| Crystal | Symmetry | System | Method | Remark | ²⁹Si isotropic hyperfine coupling constant [MHz] | A_dip(²⁹Si) (A∥ = A_iso + 2A_dip) [MHz] |
|---|---|---|---|---|---|---|
| diamond cubic Si | Fd-3m | Yᵢ defect, charge 0, spin 3/2, about Td symmetry, nucleus: Si with 4 Si at 2.35 Å, 5.97 Å from the atom with the most spin, mean of 12 alike | r2SCAN on HSE06 geometries | the ground state is unsure; probably depends on the cell's size; the isotropic part lacks core polarization | -6.11 | -0.22 |